DFT results

Crystal, Space group, Case, Method, Remark, Result, expt.
beta-protactinium trihydride, -, "(100) face, terminated by 2 H, with Pa beneath and, on the other side, terminated by 2 H, with Pa3H4 beneath", r²SCAN, -, mean specific surface energy 1.19 J/m²; mean tensile surface stress τ (in-plane average) 0.7 N/m, -
SrZn2(AsO4)2, P21/c, "hydrogen interstitial defect, under the most favorable growth conditions for the defect", r²SCAN with HSE06 band edges, -, ΔEf(q = +1) with the Fermi energy at the VBM -2.21 eV; ΔEf(q = -1) with the Fermi energy at the VBM 4.82 eV, -
SrTeSe2, Pm, "selenium vacancy defect, Wyckoff 2c, x = -0.01, y = 0.25, z = 0.65, in the chemical potential limit that most favors the defect", r²SCAN+rVV10 with HSE06 band edges, further charges may be stable, midgap formation energy 1.14 eV, -
Heusler Ni2MnGe, Fm-3m, "(111) face, Ni-terminated, with Ge beneath", r²SCAN, -, vacuum work function 4.18 eV, -
Ta2O4.833Se0.167, C2/c, random alloy, r²SCAN, -, mean Ta–O NN distance 2.01 Å; mean Ta–Se NN distance 2.44 Å, -
antimony thiophosphate (SbPS4), P-1, "sulfur antisite on the antimony site, 2i site, fractional coordinates 0.14, 0.98, 0.34, growth regime where this defect forms most readily", r²SCAN+rVV10 with HSE06 band edges, -, ΔEf(q = +1) with the Fermi energy at the VBM 0.30 eV; ΔEf(q = 0) with the Fermi energy at the VBM 1.11 eV; ΔEf(q = -1) with the Fermi energy at the VBM 1.94 eV, -
strontium metavanadate (SrV2O6), C2/m, lanthanum at the strontium position, r²SCAN with HSE06 band edges, "The perfect crystal gains by a distortion that a defect or a carrier set off in another calculation, so it is probably unstable at 0 K, and these numbers are for the undistorted form", "0–0 transition energy for hole capture starting from charge state 0 2.96 eV; reorganisation energy λ for hole capture by a centre of charge 0 0.51 eV; mean phonon energy ħω for hole capture at q = 0 84 meV; classical hole capture barrier from the configuration coordinate diagram (initial charge 0) 2.96 eV; free-to-bound emission peak (radiative hole capture, initial q = 0) 2.45 eV; full width at half maximum of the emission band at 300 K for hole capture at charge 0 0.51 eV", -
CdSiAsP, I212121, "neutral phosphorus vacancy defect, P-rich growth conditions", r²SCAN, -, energy of formation with atoms fixed at their unrelaxed positions 3.43 eV, -
LiPrO2, P21/c, lithium antisite on the praseodymium site, HSE06, further charges may be stable; 4f levels left out, transition level (−2/0) above Ev 1.00 eV; transition level (−2/0) below Ec 3.95 eV, -
2H-silicon carbide, P63mc, "(10-10) face, SiC-terminated, with SiC beneath, from the bulk band edges", HSE06, -, ionization energy 6.13 eV, "SiC (cubic, F-43m): ionisation energy = 7 eV (photoemission threshold)"
chalcopyrite ZnSiP2, I-42d, "C on P's site, in the growth that favours it most", r²SCAN with HSE06 band edges, -, ΔEf(q = 0) with the Fermi energy at the VBM 2.53 eV; ΔEf(q = -1) with the Fermi energy at the VBM 2.57 eV, -
Ba3Ge2B6O16, P-1, "(001) face, O-terminated, with Ge, O, O and O beneath, from the bulk band edges", HSE06, -, ionization energy 11.05 eV, -
MoNiP8, P-31c, "(10-11) surface, ending in half a plane of P over P and, on the other side, ending in half a plane of P over 3 P", r²SCAN, -, mean specific surface energy 1.27 J/m²; mean tensile surface stress τ (in-plane average) 1.5 N/m, -
Ba2Cu2HfSe5, C2/m, "(10-1) surface, ending in Cu over Se", r²SCAN+rVV10, -, Δz of surface Cu (positive away from the slab center) -0.49 Å, -
As4Se2S3, C2/c, "(11-1) face, Se-terminated, with As beneath", r²SCAN+rVV10, -, vacuum work function 5.37 eV, -
CuBe2GaSe4, I-42m, "(110) face, CuGaSe2-terminated, with Be2Se2 beneath, from the bulk band edges", HSE06, -, ionization energy 5.76 eV, -
CdAsP, I212121, "(001) face, terminated by 2 As, with P beneath, from the bulk band edges", r²SCAN, -, ionization energy 5.31 eV, -
Pt3CuAg2, P-3m1, "(10-10) face, PtAg-terminated, with PtCu beneath", r²SCAN, -, half the trace of the surface stress tensor (tensile positive) 1.4 N/m, -
Ba3FeN3, P63/m, "(0001) face, Ba3FeN3-terminated, with Ba3FeN3 beneath, from the bulk band edges", HSE06, -, electron affinity (EA) 1.71 eV, -
iridium trifluoride (IrF3), R-3c, "(10-11) face, terminated by a half-occupied layer of Ir, with F beneath, from the bulk band edges", HSE06, -, electron affinity (EA) 4.71 eV, -
ordered Cd0.75Zn0.25Se, P-43m, "zinc vacancy defect, under the most favorable growth conditions for the defect", r²SCAN+rVV10 with HSE06 band edges, -, ΔEf(q = +4) with the Fermi energy at the VBM 2.34 eV; ΔEf(q = +3) with the Fermi energy at the VBM 1.85 eV; ΔEf(q = +2) with the Fermi energy at the VBM 1.61 eV; ΔEf(q = 0) with the Fermi energy at the VBM 2.37 eV; ΔEf(q = -1) with the Fermi energy at the VBM 2.54 eV; ΔEf(q = -2) with the Fermi energy at the VBM 3.38 eV, -
2H-vanadium disulfide, P63/mmc, "(0001) face, S-terminated, with V beneath", r²SCAN+rVV10, -, cleavage energy 23.1 meV Å⁻²; half the trace of the surface stress tensor (tensile positive) 0.0 N/m, -
Zn2AlO2N, Cmc21, "neutral N vacancy, N-rich", r²SCAN, -, energy of formation with atoms fixed at their unrelaxed positions 3.91 eV, -
Ba5ScTi4O15, Cm, "neutral titanium vacancy defect, Wyckoff position 2a at (0.1, 0, 0.46), Ti-rich limit", r²SCAN, -, formation enthalpy 11.99 eV, -